Simulation summary

formula  symmetry  case  method  result
wolframite-type indium tantalate  -  temperature: 300, bands: hse06, carriers: holes, doping: 19  r2SCAN's bands fitted to HSE06's (with spin-orbit coupling)  band-gap energy of the bands employed, from HSE06 with spin-orbit coupling (SOC) 5.33 eV
monoclinic Sr₂CO₆S  Pm  -  r2SCAN meta-GGA  total magnetic moment per atom 0.0 μB/atom